Calculations on an ordered monolayer of the phosphonic acid C7H9O3P (R-PO(OH)2 → RPO3H* + H*, R = benzyl, H* on a surface anion) on bare monoclinic HfO2(001) substrate (grafting density 2.53 molecules/nm², 2 per simulation cell) with BEEF-vdW on rev-vdW-DF2 geometries (remark: not checked against measurements; the surface may rebuild to a lower form; protons moved, so the layer isn't quite the equation's product; includes a rearrangement of the surface) yield a per-molecule reaction energy ΔE_r (from the uncoated surface and gaseous reactant, ΔE_r < 0 favorable) of -3.21 eV.

With hybrid DFT (HSE06), we obtain for a F–Ca defect pair (FO–CaY) in C-type yttrium oxide (charge +1, spin 1/2, on the Y site with 6 O at a mean 2.28 Å, about C1 symmetry, nucleus: O with 4 Y at 2.22 to 2.38 Å, 2.97 Å from the atom with the most spin) a p-projected spin magnetization within the atom's PAW sphere of 0.044 electrons.

Calculations on a N-on-O substitution (NO) in bixbyite scandium oxide (total magnetic moment 1 μB for q = +4 and 2 μB for q = +3, metastable configuration at q = +4) with hybrid DFT (HSE06) (remark: may be a broken-symmetry spin state; one charge is never the lowest (negative U); an unsure charge correction; one charge would lose its carrier to a band; such energies were too low in their lab check) yield a vertical emission energy for radiative capture of an electron by the defect in charge state +4 of 4.34 eV and a vertical photoionisation energy for hole release from charge state +4 of 1.37 eV.

With DFT (r2SCAN), we obtain for an O atom (bonded to 1 Ga and 2 Zn; 2.95 Å from the defect) at interstitial H (charge -1; as H on metal; nearest metals Ga at 1.6 Å, Ga at 2.0 Å, Ga at 2.9 Å, In at 3.0 Å and Zn at 3.3 Å) in amorphous In-Ga-Zn oxide (In:Ga:Zn = 1:3:6) (remark: not checked against measurements; a learned potential made the glass; usually not the lowest form at this charge; without the cell's charged background, about 0.2 eV higher per unit of positive charge; with the core hole its sign may differ) an initial-state O 1s core-level binding energy shift relative to the O average in the defect-free film of -0.55 eV and a ΔE_B(O 1s, initial state) with respect to the same site in the defect-free cell of -0.30 eV.

With harmonic transition-state theory on optB88-vdW//rev-vdW-DF2, we obtain for CH3CH2OH* → CH3CHOH* + H* on Mo(110) precovered with 2.9 (CH3)3CN/nm² (slab cell with a surface area of 1.75 nm²) (remark: the same calculation in rev-vdW-DF2 missed its lab check on clean surfaces' barriers) a base-10 logarithm of the forward reaction rate constant in s⁻¹ at 200 °C of 4.8, a base-10 logarithm of the forward reaction rate constant in s⁻¹ at 300 °C of 6.0, a base-10 logarithm of the forward reaction rate constant in s⁻¹ at 400 °C of 6.9 and a log10 of the reverse rate constant in s⁻¹ at 300 °C, per site at unit coverages of 2.7.

Calculations on the reaction CH3CH2I* → CH2CH2I* + H* on Ir(111) precovered with 7.8 Cl per nm² (1.03 nm² cell) with RPBE//rev-vdW-DF2 (remark: the barrier may be too high, as the path starts above the reactants' lowest state; the layer rearranges into a higher form than its reference, and a lower one may exist; the search may have missed a lower arrangement of the layer) yield an activation barrier for the back reaction starting from separately adsorbed products of 0.11 eV, a transition-state energy referenced to the vapor-phase reactant of 2.12 eV and a ΔE_TS relative to the clean surface (gas-phase reference for both) of 1.98 eV.

Calculations on AlN:Mg,Ti (16.7 and 16.7 cat%, respectively), layered hexagonal structure with the layers fixed flat (lattice-matched in plane to wurtzite (0001), biaxially strained by -2%, one SQS supercell (Al32Mg8Ti8N48)) with r2SCAN+rVV10 (remark: not checked against measurements) yield a lattice parameter a of 3.122 Å and a cell length c of 4.508 Å.

With TASK, we obtain for Zn on the Si site near the a-SiO2/a-InGaZnO4 heterointerface (interface model 2) (interface 2, depth 1.6 Å into a-SiO2, 4 oxygen neighbors) (remark: one site in one model; shallow levels aren't counted; includes a wider rearrangement of the stack) a lowest-formation-energy charge state with the Fermi level at the valence band edge of amorphous InGaZnO4 of 1 e and a stable charge state at the CBM of amorphous InGaZnO4 of -2 e.

With DFT (r2SCAN), we obtain for R3m InGaZnO4 with 11.1% of the Zn atoms replaced by Re (1.4×10²¹ cm⁻³) (crystal with Ga and Zn in separate layers, ordered array of neutral dopants, lattice fixed at undoped r2SCAN, site symmetry 1, no SOC) (remark: not checked against measurements; another form is close in energy, and other methods may prefer it) a calculated average energy of the next-to-lowest majority-spin dopant-induced band in the gap, from the valence band edge of 1.37 eV, a calculated lowest energy of the second-lowest majority-spin impurity band in the forbidden gap, measured from the valence-band maximum of 1.35 eV, a calculated second-lowest majority-spin in-gap impurity band, top above E_VBM of 1.39 eV, a fractional occupancy of the second-lowest impurity band in the band gap, majority spin of 100 %, a localisation on Re of the next-to-lowest majority-spin impurity band in the gap of 68 % and a 2nd-lowest majority-spin in-gap IB weight on Re's neighbors of 20 %.

With HSE06 ΔSCF on r2SCAN geometries, we obtain for a Zn atom (neighbours O at 1.97, 2.03 and 2.14 Å; H at 1.55 Å; nearest metal Ga at 2.90 Å; 1.55 Å from the defect) at interstitial H (charge -1; as H on metal; nearest metals Zn at 1.6 Å, Zn at 2.2 Å, Zn at 2.4 Å, Zn at 2.8 Å and Ga at 2.8 Å) in amorphous Ga-Zn oxide (Ga:Zn = 1:1) (remark: not checked against measurements; a learned potential made the glass; usually not the lowest form at this charge; includes a lasting rearrangement of the glass; without the cell's charged background, about 0.2 eV higher per unit of positive charge) a XPS chemical shift ΔE_b of the Zn 2p level relative to its mean in the defect-free film of 0.32 eV.

With hybrid DFT (HSE06), we obtain for an Au-on-In substitution (AuIn) in bixbyite indium oxide (space group Ia-3) (charge +1, spin 1/2, on the In site with 6 O at a mean 2.18 Å, about Ci symmetry, nucleus: In with 6 O at 2.12 to 2.27 Å, 3.38 Å from the atom with the most spin, mean of 2 alike) (remark: this charge is never the stable one; the isotropic part lacks core polarization) a ¹¹⁵In hyperfine A-tensor eigenvalue with the smallest absolute value of -46.0 MHz, an intermediate-magnitude principal value of the ¹¹⁵In hyperfine tensor of -48.7 MHz and a principal ¹¹⁵In hyperfine coupling constant of largest magnitude of -49.9 MHz.

Calculations on migration of the Cr interstitial in disilicon dinitride oxide (space group Cmc21) (path: the lowest for long-range travel along one line, charge +2) with DFT (r2SCAN) (remark: a rival form or path lies close; the supercell may bias an open shell's anisotropy; not checked against measurements) yield a slope of migration energy vs. tensile biaxial strain in the (001) plane of -30 meV/% and a strain derivative of the migration barrier for uniaxial stress along [100] (tensile strain positive) of -9 meV/%.

Calculations on the (10-14) surface of SiC (space group P63mc) (4H polytype, 16.5 Å slab, relaxed in the 1×1 cell, cut between atomic planes 0.16 Å apart, with Si outermost on one side and C on the other) with DFT (r2SCAN) (remark: may depend on the slab's thickness) yield a vacuum work function (on the side cut with Si outermost) of 5.00 eV and a vacuum work function (on the side cut with C outermost) of 4.67 eV.

Calculations on an extra Ni atom in amorphous Al2SiO5 (Fermi level at mid-gap) with DFT (r2SCAN) (remark: not checked against measurements; a learned potential made the glass) yield a stable charge state q of 1 e.

Calculations on the reaction AlH3(N(CH3)3)* → AlH2(N(CH3)3)* + H* on Al-terminated Al3Ta(110) precovered with 5.7 I per nm² (slab cell with a surface area of 1.4 nm²) with RPBE//rev-vdW-DF2 (remark: the layer rearranges into a higher form than its reference, and a lower one may exist; it binds differently on the clean surface; the clean surface's value is doubtful) yield a ΔE_TS relative to the clean surface (gas-phase reference for both) of 0.72 eV.

Calculations on a Ga atom (neighbours O at 1.85, 1.91 and 1.92 Å; nearest metal Zn at 2.86 Å; 1.73 Å from the defect) with the most spin in its sphere at an O vacancy with two H 2.3 and 2.4 Å away (charge +1; as H2; the missing O was bonded to 3 Ga; the metals nearest to the vacant site are Ga at 1.7 Å, Ga at 2.6 Å, Ga at 2.8 Å, Ga at 2.9 Å and Ga at 3.4 Å) in amorphous Ga-Zn-O with Ga:Zn = 5:1 with HSE06 on r2SCAN geometries (remark: not checked against measurements; a learned potential made the glass; this method's Ga and In couplings were 30 to 70% too small in two measured radicals; the isotropic part lacks core polarization; this form is never the stable one in HSE06) yield an a_iso for ⁶⁹Ga of 4131 MHz, a smallest-magnitude principal component of the ⁶⁹Ga HFC tensor of 4045 MHz, a principal value of A(⁶⁹Ga) with the second-largest magnitude of 4046 MHz and a principal value of A(⁶⁹Ga) with the largest magnitude of 4302 MHz.